{"compound": "SiH2OC(CH3)(CHC(CH3)(O))* on Ir(100)", "method": "rev-vdW-DF2", "shortest bond from adsorbate C to surface Ir [Å]": 2.10, "shortest bond from adsorbate O to surface Ir [Å]": 2.00, "shortest bond from adsorbate Si to surface Ir [Å]": 2.35, "longest C-C bond length within the adsorbate [Å]": 1.52, "longest C-O bond length within the adsorbate [Å]": 1.42, "O-Si bond length within the adsorbate [Å]": 1.78}